We ran r2SCAN on MgPd4Zn2Zr in #123 and found that its heat of formation is -0.66 eV per atom.
When Er3K3Se8Zr in #166 is calculated with r²SCAN+rVV10 shifted to the HSE06 gap, the ordinary refractive index at 589 nm is 2.73 and the refractive index at 589 nm for light polarized along c is 2.38.
We ran r²SCAN+rVV10 on FRbSe2Th in #11 and found that its per-atom electron population of the occupied Se(4p) states is 4.7, its band center ε_4p − E_VBM of occupied Se states is -0.88 eV, its per-atom electron population of the occupied F(2p) states is 5.5 and its band center ε_2p − E_VBM of occupied F states is -4.54 eV.
When LaSe3Sr2 in #12 is calculated with r²SCAN+rVV10, the absorptive part of the interband relative permittivity at 3 eV is 0.39 and the absorptive part of the interband relative permittivity at 5 eV is 6.2.
We ran r2SCAN on the 119Sn Mössbauer spectrum of Y5Sn3S in P63/mcm and found that its Sn isomer shift relative to CaSnO3 or SnO2 is 1.80 mm/s, its nuclear quadrupole splitting of Sn is -0.92 mm/s, its principal component of the electric field gradient at the tin site is 11.1 ×10²¹ V/m² and its electric field gradient asymmetry η at the tin nucleus is 0.02.
We ran r2SCAN on Dy3Li4PmSe8 in #166 and found that its E_above_hull is 2 meV/atom and its density ρ is 5.71 g/cm^3.
We ran r2SCAN on Ag3InY4 in #166 and found that its Bader partial charge averaged over Y sites is 1.57 e, its Bader partial charge averaged over Ag sites is -1.58 e and its Bader partial charge averaged over In sites is -1.56 e.
We ran r2SCAN on AuIrSc2 in #123 and found that its density of states at the Fermi energy including spin-orbit interaction is 0.49 per eV per atom.
We ran r2SCAN on Au2BaGaSn in #129 and found that its hyperbolic window width is 0.00 eV and its average interband ε₂ between 800 and 2500 nm is 29.
When Ga2MnNb6 in #189 is calculated with r2SCAN, the average interband ε₂ between 800 and 2500 nm is 49.
When Cl7Mn2Tl3 in #139 is calculated with HSE06, the theoretical smallest valence-to-conduction band separation at the same k-point is 4.76 eV and the theoretical Eg^SOC is 4.38 eV.
When F11Fe10O9 in #1 is calculated with r²SCAN+U, the net magnetization is 0.03 μ_B/atom.